DFT results

Q: What does r2SCAN+rVV10 give for La3SiN (P4/mbm, tetragonal)?
A: The permittivity at 633 nm (ε1) is 4.6 and the permittivity at 633 nm (ε2) is 14.

Q: What does r2SCAN give for ZrCuZn3 (P21/m, monoclinic)?
A: The permittivity at 633 nm (ε1) is -2.8 and the permittivity at 633 nm (ε2) is 17.

Q: What does r2SCAN give for ScPd15Zn4 (P4/mmm, tetragonal)?
A: The permittivity at 633 nm (ε1) is -3.8 and the permittivity at 633 nm (ε2) is 21.

Q: What does r2SCAN give for Mn2RuIr (P4/mmm, tetragonal)?
A: The permittivity at 633 nm (ε1) is 8.5 and the permittivity at 633 nm (ε2) is 42.

Q: What does r2SCAN give for Ba2PdPt4Sb3 (P-4m2)?
A: The permittivity at 633 nm (ε1) is 2.9 and the permittivity at 633 nm (ε2) is 13.

Q: What does r2SCAN give for Y2RuPt3Si4 (P-4m2, tetragonal)?
A: The permittivity at 633 nm (ε1) is 2.0 and the permittivity at 633 nm (ε2) is 17.

Task: estimate the r2SCAN+rVV10 result for NiPdNbTe3 (P21/m, monoclinic).
Answer: permittivity at 633 nm (ε1) 8.8 and permittivity at 633 nm (ε2) 16

Task: estimate the r2SCAN result for MgCuBi (P63mc, hexagonal).
Answer: permittivity at 633 nm (ε1) 19 and permittivity at 633 nm (ε2) 27

Task: estimate the r2SCAN result for MnCu4Al (Cmmm, orthorhombic).
Answer: permittivity at 633 nm (ε1) -5.9 and permittivity at 633 nm (ε2) 13

Task: estimate the r2SCAN result for ScFe3Ge2 (P6/mmm, hexagonal).
Answer: permittivity at 633 nm (ε1) -0.84 and permittivity at 633 nm (ε2) 24

Task: estimate the r2SCAN result for YAu2Sb (R3m, rhombohedral).
Answer: permittivity at 633 nm (ε1) 5.1 and permittivity at 633 nm (ε2) 24

Task: estimate the r2SCAN result for LaNi2Ge3 (I4/mmm, tetragonal).
Answer: permittivity at 633 nm (ε1) -0.15 and permittivity at 633 nm (ε2) 13

Task: estimate the r2SCAN result for FeNiGaAl (F-43m, cubic).
Answer: permittivity at 633 nm (ε1) -4.9 and permittivity at 633 nm (ε2) 23

Task: estimate the r2SCAN result for LaZn11Ge (C2/m).
Answer: permittivity at 633 nm (ε1) -20 and permittivity at 633 nm (ε2) 39

Task: estimate the r2SCAN result for CaPt4Ge12 (Im-3, cubic).
Answer: permittivity at 633 nm (ε1) -0.05 and permittivity at 633 nm (ε2) 12

Task: estimate the r2SCAN result for NiPt2In4 (R-3m, rhombohedral).
Answer: permittivity at 633 nm (ε1) -10 and permittivity at 633 nm (ε2) 17